First-principles data

We ran r²SCAN on a phosphorus atom occupying an aluminum lattice site in wurtzite aluminum nitride (in the q = +2 charge state) and found that its P–N distance to the 4 nearest N neighbors is 1.69 Å and its k_stretch(P–N) for the 4 nearest N atoms is 13.7 eV/Å².

We ran HSE on a phosphorus atom occupying an indium lattice site in wurtzite indium nitride (in the q = +2 charge state) and found that its d_NN(P–N) is 1.71 Å, its radial force constant of the shortest P–N pair is 10.6 eV/Å², its 2nd to 4th shortest P–N interatomic distance is 1.71 Å and its k_stretch(P–N) for the 2nd–4th closest N atoms to P is 9.8 eV/Å².